CoNi6Ga (space group P4/mmm)
functional: r²SCAN
remark: metallic, and in good metals electrons carry most of the heat
bulk-to-shear modulus ratio: 2.09
longitudinal wave velocity: 6.10 km/s
transverse elastic wave velocity v<sub>t</sub>: 3.30 km/s
mean sound velocity v<sub>m</sub>: 3.68 km/s
Θ<sub>D</sub>: 495 K
minimum phonon thermal conductivity: 1.4 W m⁻¹ K⁻¹

MgIn (space group Pmma, No. 51)
functional: r²SCAN
remark: metallic, and in good metals electrons carry most of the heat
bulk-to-shear modulus ratio: 4.28
longitudinal wave velocity: 3.43 km/s
transverse elastic wave velocity v<sub>t</sub>: 1.45 km/s
mean sound velocity v<sub>m</sub>: 1.64 km/s
Θ<sub>D</sub>: 172 K
minimum phonon thermal conductivity: 0.44 W m⁻¹ K⁻¹